DD-RSH-CAM gives a barium atom occupying a silicon lattice site in silicon carbodiimide nitride (Si<sub>2</sub>CN<sub>4</sub>) [Aea2] (remark: this charge state isn't settled) a Ba–N nearest-neighbour bond length for charge +2 of 2.58 Å, a barium displacement from the lattice site in the +2 charge state of 1.65 Å, a Ba–N nearest-neighbour bond length for charge +1 of 2.59 Å, a barium displacement from the lattice site in the +1 charge state of 1.54 Å, a Ba–N nearest-neighbour bond length for charge 0 of 2.66 Å and a barium displacement from the lattice site in the 0 charge state of 1.64 Å.